First-principles data

Calculations on Mo((CH3)3CN)2(N(CH3)2)2 adsorbed on Si-terminated Mo5Si3(110) with detailed balance with unit sticking on optB88-vdW//rev-vdW-DF2 (remark: the same calculation in rev-vdW-DF2 missed its lab check on binding energies; some starts fell apart, so it may be short-lived) yield a log₁₀ of the desorption rate coefficient in s⁻¹ at 200 °C of -2.0, a log₁₀ of the desorption rate coefficient in s⁻¹ at 300 °C of 2.3 and a log₁₀ of the desorption rate coefficient in s⁻¹ at 400 °C of 5.3.

Calculations on a surface N atom (bonded to 3 H and Al; donating 2 H bonds to N, donating an H bond to O; 0.1 Å below the adsorbate-free surface's top heavy atom) beside reacted hexafluoroacetylacetone (enol) (split into C5HF6O2 (with no bond to the surface) and H (on N)) on AlN(0001) with 75% NH₂ and 25% NH₃ on the top-layer Al sites (surface concentration Γ = 1.00 nm⁻²) with r²SCAN on r²SCAN+rVV10 geometries (remark: the slab has an unscreened polarization field; other products may be lower) yield a N Bader charge (ground state) of -1.55 e and an atoms-in-molecules (AIM) charge on N with the core vacancy present and its charge counted of -1.45 e.